Simulation summary

| Compound | Case | Theory | Remark | Result |
|---|---|---|---|---|
| F_i at the Mo(110)/4H-SiC(0001) interface | incorporated dose: 1.22x10^14 at/cm2 | HSE06 hybrid DFT | another sort of site lies lower; the contact is strongly strained; a lone dopant may differ; an idealized interface; the same calculation in r2SCAN failed its lab check on Si and Ge | energy relative to the main interface site (as an interstitial, in the interior of 4H-SiC) 4.66 eV; energy relative to the main interface site (as an interstitial, in the interface) 0.00 eV; energy relative to the main interface site (as an interstitial, in the interior of Mo) 4.84 eV |
| Si substituting for Ga at the Al(001)/GaAs(001) interface, As-terminated | incorporated dose: 1.56x10^14 at/cm2 | HSE06 hybrid DFT | an idealized interface; the same calculation in r2SCAN failed its lab check on Si and Ge | energy relative to the main interface site (in place of Ga, in the interior of GaAs) 0.81 eV; energy relative to the main interface site (in place of Ga, in the fourth atomic layer of GaAs) 0.29 eV; energy relative to the main interface site (in place of Ga, in the second atomic layer of GaAs) 0.00 eV |
| interstitial chlorine at a rough SiO2/Si(001) interface | incorporated dose: 1.69x10^14 at/cm2 | HSE06 hybrid DFT | another sort of site lies lower; energies inside the insulator are largely the cost of charging the slab; a lone dopant may differ; an idealized interface; this method failed its lab check | energy relative to the main interface site (as an interstitial, in the interior of Si) 2.41 eV; energy relative to the main interface site (as an interstitial, in the interface) 0.00 eV; energy relative to the main interface site (in place of O, in the interface) -0.51 eV |
| Cu interstitial at the interface between Si0.5Ge0.5 and the Si(001) substrate | incorporated dose: 1.69x10^14 at/cm2 | HSE06 hybrid DFT | another sort of site lies lower; the alloy is an ordered stand-in | energy relative to the main interface site (as an interstitial, in the interior of Si) 0.01 eV; energy relative to the main interface site (as an interstitial, in the interface) 0.00 eV; energy relative to the main interface site (as an interstitial, in the interior of Si0.5Ge0.5) 0.21 eV |